Computed values

r2SCAN gives Bi₃SbO₇ (C222₁, orthorhombic) a m*h,a of 1.2 m_e, a m*h,b of 2.3 m_e and a hole effective mass along the c axis of 7.4 m_e.
r2SCAN gives Li₅BS₄ (Pmmn, orthorhombic) a m*h,a of 0.63 m_e, a m*h,b of 5.3 m_e and a hole effective mass along the c axis of 6.1 m_e.
r2SCAN gives BaIn2O4 (P21/c) a m*h,b of 0.69 m_e.
r2SCAN+rVV10 gives BeSnSb2 (I-42d) an ab-plane hole mass of 0.23 m_e and a hole effective mass along the c axis of 0.27 m_e.
r2SCAN+rVV10 gives FrEuI₃ (Cmcm, orthorhombic) a m*h,a of 25 m_e and a hole effective mass along the c axis of 30 m_e.
r2SCAN gives K₂Pd(OH)₆ (R-3, rhombohedral) an ab-plane hole mass of 6.5 m_e and a hole effective mass along the c axis of 5.6 m_e.
r2SCAN gives Li2Ag3PuO6 (C2/m) a mh* (⊥ bc plane) of 1.3 m_e, a m*h,b of 2.3 m_e and a hole effective mass along the c axis of 2.8 m_e.
r2SCAN+U+rVV10 gives CsWBr₆ (C2/c, monoclinic) a m*h,a of 3.9 m_e, a m*h,b of 4.2 m_e and an effective hole mass along the ab-plane normal of 6.8 m_e.
r2SCAN+rVV10 gives ZnAs2F8 (C2/c) a m*h,b of 3.9 m_e, a hole effective mass mh* at 10° from the (001) normal of 8.0 m_e and a hole mass 10° off the a-axis of 18 m_e.
r2SCAN gives monoclinic ZrO₂ (P2₁/c, monoclinic) a m*h,b of 1.5 m_e, a hole band mass in a direction inclined at 2° to [001] of 2.2 m_e and a hole effective mass at 2° from the a* axis of 19 m_e.
r2SCAN+U+rVV10 gives Cr₂O₅ (Cmcm, orthorhombic) a hole effective mass along the c axis of 5.4 m_e and a m*h,a of 11 m_e.
r2SCAN gives Na₂Mn₃PuS₆ (C2/m, monoclinic) a hole effective mass along [101] of 0.95 m_e, a m*h,b of 7.2 m_e and a hole effective mass at 2° from [10−1] of 7.3 m_e.
r2SCAN+rVV10 predicts that Cs₃Pb₂PaTe₆ (C2/m, monoclinic) has a hole mass 3° off the a-axis of 0.64 m_e, a m*h,b of 0.78 m_e and a hole effective mass mh* at 3° from the (001) normal of 9.3 m_e.
r2SCAN predicts that Rb2HfSi3O9 (P63/m) has an ab-plane hole mass of 7.9 m_e and a hole effective mass along the c axis of 3.8 m_e.
r2SCAN gives Pb₄Hf₂Sb₂O₁₃ (Imm2, orthorhombic) a hole effective mass along the c axis of 1.1 m_e, a m*h,b of 1.6 m_e and a m*h,a of 1.6 m_e.
r2SCAN+rVV10 predicts that Tl₃I₂Br (Immm, orthorhombic) has a m*h,b of 0.35 m_e, a hole effective mass along the c axis of 0.45 m_e and a m*h,a of 0.46 m_e.
r2SCAN+U predicts that ZnMnO₃ (Pnma, orthorhombic) has a m*h,a of 2.3 m_e, a m*h,b of 2.7 m_e and a hole effective mass along the c axis of 3.1 m_e.
r2SCAN gives Ra₃Hf₂O₇ (I4/mmm, tetragonal) an ab-plane hole mass of 3.0 m_e and a hole effective mass along the c axis of 1.1 m_e.
r2SCAN+rVV10 gives SrPbTe₂ (P4/mmm, tetragonal) an ab-plane hole mass of 0.21 m_e and a hole effective mass along the c axis of 0.38 m_e.
r2SCAN+U gives TlCoGaO4 (Imma) a m*h,a of 1.2 m_e and a m*h,b of 5.6 m_e.
r2SCAN predicts that Si clathrate V has an ab-plane hole mass of 1.9 m_e and a hole effective mass along the c axis of 0.73 m_e. Experiment gives Si (Fd-3m) a hole mass of 0.52 m_e and a hole mass of 0.56 m_e (single value).
r2SCAN+U predicts that Li₂VOF₄ (Cc, monoclinic) has a hole mass 2° off the a-axis of 31 m_e.
r2SCAN+rVV10 gives Rb₃SrMg₂Cl₉ (P-3m1, trigonal) an ab-plane hole mass of 2.1 m_e and a hole effective mass along the c axis of 2.6 m_e.
r2SCAN predicts that V₉O₂₁(PO₄) (I-4, tetragonal) has an ab-plane hole mass of 7.4 m_e and a hole effective mass along the c axis of 2.7 m_e.